Calculated properties

At the r²SCAN+rVV10 level, C10H18Cl2O2 (space group P21, No. 4) shows a mean Bader basin volume (C) of 7.5 Å³, a mean Bader basin volume (H) of 6.0 Å³, a mean Bader basin volume (O) of 14.7 Å³ and a mean Bader basin volume (Cl) of 29.8 Å³.
According to r²SCAN+rVV10, Pb3HgI6Br2 (space group C2/m, No. 12) has a mean Bader basin volume (Pb) of 26.4 Å³, a mean Bader basin volume (Hg) of 23.2 Å³, a mean Bader basin volume (I) of 48.4 Å³ and a mean Bader basin volume (Br) of 41.5 Å³.
According to r2SCAN meta-GGA, Y2Rh3PdGe4 (space group P-4m2, No. 115) has a mean Bader basin volume (Y) of 15.5 Å³, a mean Bader basin volume (Rh) of 20.4 Å³, a mean Bader basin volume (Pd) of 19.2 Å³ and a mean Bader basin volume (Ge) of 16.4 Å³.
At the r²SCAN+U+rVV10 level, NaCu2TeCl8 (space group P-1, No. 2) shows a mean Bader basin volume (Na) of 9.3 Å³, a mean Bader basin volume (Cu) of 13.8 Å³, a mean Bader basin volume (Te) of 17.2 Å³ and a mean Bader basin volume (Cl) of 29.7 Å³.
At the r2SCAN meta-GGA level, LaZr4S8 (space group R-3m, No. 166) shows a mean Bader basin volume (La) of 21.9 Å³, a mean Bader basin volume (Zr) of 12.9 Å³ and a mean Bader basin volume (S) of 29.8 Å³.
According to r2SCAN meta-GGA, Au3Sn4 (space group C2/m) has a mean Bader basin volume (Au) of 24.6 Å³ and a mean Bader basin volume (Sn) of 23.5 Å³.
At the r2SCAN meta-GGA level, SrYAuSi3 (space group Fmmm, No. 69) shows a mean Bader basin volume (Sr) of 17.9 Å³, a mean Bader basin volume (Y) of 16.9 Å³, a mean Bader basin volume (Au) of 29.0 Å³ and a mean Bader basin volume (Si) of 21.9 Å³.
According to r2SCAN meta-GGA, TiCr5P3 (space group P21/m, No. 11) has a mean Bader basin volume (Ti) of 10.7 Å³, a mean Bader basin volume (Cr) of 10.5 Å³ and a mean Bader basin volume (P) of 17.5 Å³.